First-principles data

formula, symmetry, system, theory, remark, CBM effective mass [m₀], measured
Pb5H10N2Te2, No. 15, at a pressure of 6 GPa, hybrid DFT (HSE06), -, 0.41, -
cubic perovskite potassium tantalate, -, -, DFT (LDA), -, 0.38, "electron mass 0.8 m_e (perovskite, density-of-states, Seebeck coefficient)"
BiTlF6, No. 225, uniaxially strained by +1.2% along [001], DFT (r2SCAN), -, 0.43, -
β-lithium nitride, -, [11-20]–[1-100] shear strain: +3%, DFT (r2SCAN), -, 0.35, -
TiZr3S4Se4, No. 156, -, EV93, -, 0.61, -
chalcopyrite copper aluminum disulfide, -, [100]–[001] shear strain: +6.75%, PBEsol+D3(BJ), doubtful: the result may have an error that comes from the set-up or the analysis, 0.28, "unstrained CuAlS2 (I-42d): electron mass 0.12 m_e (single crystal, exciton reflectivity analysis)"
KPbBr3 (potassium lead tribromide), No. 62, -, DFT-PBEsol, -, 0.61, -
La2PbI2, No. 166, -, r²SCAN+rVV10, -, 0.37, -
Sr4PBiS, No. 107, -, GLLB-SC, -, 0.16, -
C7H6N2, P21, -, DFT (LDA), -, 3.07, -
Sc2In2GaN5, No. 160, -, SCAN, doubtful, 0.48, -
C2H6Zn, P21/c, on the lattice of C2H6Hg, rVV10, -, 0.63, -
Ba2BiTaO6, R-3, -, DFT-PBEsol, doubtful: the cell's symmetry or starting geometry may have kept it from a lower structure, 0.48, -
ScAl2N3, Amm2, -, DFT (r2SCAN), -, 0.65, -
Pb2ZrTiO6 (PZT 50/50), No. 25, "(001) biaxial strain, ε_∥ = +1.5%, ε_⊥ = 0", DFT (LDA), doubtful, 0.48, -
Ti3Si4C7, No. 160, -, DFT (r2SCAN), doubtful, 0.80, -
La2AgAuO4, P-1, +1% uniaxial strain along [010], r²SCAN-L, -, 0.66, -
rhombohedral molybdenum disulfide, -, -, r²SCAN+D3(BJ), doubtful, 0.66, "MoS2 (P63/mmc): electron mass 0.85 m_e (approximate, electron-doped surface layer, density of order 1e13 cm-2, ARPES)"
MgHg3S4, P-43m, -, HISS, -, 0.15, -
CdTiN2, Pna21, on the lattice of ZnTiN2, DFT (r2SCAN), doubtful: two programs disagree under PBEsol, 1.12, -
InGaAl3P5, R3m, +3.6% biaxial strain in the (0001) plane, SCAN, -, 0.17, -
CaTiN2O8, No. 147, -, DFT-PBEsol, doubtful: two programs disagree under PBEsol, 4.25, -
PtO2, -, sheet, DFT-PBEsol, -, 1.42, -
Sc2Ga4AlInO12, No. 5, uniaxially strained by +2% along [100], optB86b-vdW, -, 0.34, -
Zn2LaBiO6, No. 148, [11-20]–[1-100] shear strain: +5.4%, DFT-PBEsol, -, 0.46, -
C3H12GaN, No. 160, at a pressure of 4 GPa, HSE06+D3, doubtful, 1.71, -
CuGa2PS2, No. 119, "uniaxially strained by +4.5% along [001], zero transverse strain", AM05, -, 0.10, -
NaInHfF6, No. 149, "(10-10) biaxial strain, ε = +1%", DFT (r2SCAN), -, 0.73, -
RbAgSiCl6, No. 149, -, rMS-RPBEl, -, 0.89, -
Cd3MgS2Te2, No. 25, -, MS2, -, 0.14, -
Sr2NaAuO4, No. 123, -, hybrid DFT (HSE06), -, 0.62, -
CsMg2Hg2As3, Pmmm, -, DFT (r2SCAN), -, 0.07, -